First-principles data

* BiCuSe2 [#164]: r²SCAN+rVV10 formation energy -0.30 eV per atom; vs observed: BiCuSe2 (phase not stated): formation enthalpy = -105.9 kJ/mol (298 K, EMF)
* Cs3Zn3As2P [#63]: HSE06 theoretical least direct gap 1.20 eV, theoretical band gap with spin-orbit coupling 1.06 eV
* HfTi2CN2 [#12]: r2SCAN volume 10.5 Å³ per atom
* CuBeAlO4 [#62]: r²SCAN+U bulk modulus 219 GPa
* NiHfO3 [#161]: PBEsol formation energy -2.33 eV per atom
* Mg3ZnO4 [#65], (201) facet: r2SCAN ionization energy 5.07 eV
* NaZr4C2O4 [#10]: r2SCAN volume 13.9 Å³ per atom
* Ti4N3 [#65]: r2SCAN volume 10.7 Å³ per atom
* CuHgBeAlTe4 [#17], (210) facet: r²SCAN+rVV10 ionization energy 5.06 eV
* CsLaO2 [#194]: r²SCAN+rVV10 magnetic moment 0.00 μB per atom
* CsBe5Hf6AsTe6 [P-62m]: r²SCAN+rVV10 magnetic moment 0.00 μB per atom
* Bi2Cd3OF10 [R-3m]: r²SCAN+rVV10 volume 13.7 Å³ per atom